{"compound": "hydroxylated m-ZrO₂(1̄11) at a bridging OH coverage of 4.5 nm⁻²", "system": "surface Zr atom (bonded to 7 O, and to F of the adsorbate; 0.9 Å below the adsorbate-free surface's top heavy atom) beside reacted XeF2 (split into Xe (with no bond to the surface) and 2 × F (on Zr)), surface coverage 0.75 nm⁻²", "method": "r2SCAN ΔSCF on r2SCAN+rVV10 geometries", "remark": "its lab check passed, but had no case like this; other products may be lower; less sure for a transition metal in a compound", "Zr 3d5/2 chemical shift referenced to the substrate's own Zr 3d5/2 line [eV]": 0.33, "initial-state Zr 3d5/2 chemical shift referenced to the substrate signal [eV]": 0.04, "Zr 3d5/2 XPS shift due to final-state effects, measured from the substrate's own peak [eV]": 0.29}
{"compound": "SiO₂(101) (α-cristobalite, single SiOH: 4.9 nm⁻²)", "system": "Zr atom (in Cl2H2NZr; bonded to N and 2 Cl, and to 2 O of the surface) of the adsorbed product of the step O-ZrCl3* + NH3 → O-ZrCl2(NH2)* + HCl (earlier: ZrCl4 binds at O-H and loses Cl as HCl), surface coverage 0.61 nm⁻²", "method": "PBEsol ΔSCF on r2SCAN+rVV10 geometries", "remark": "not checked against measurements; the product may have lower forms; less sure for a transition metal in a compound", "Zr 3d5/2 core-level shift with respect to Zr bound to 4 Cl atoms in gaseous ZrCl₄ [eV]": -1.15}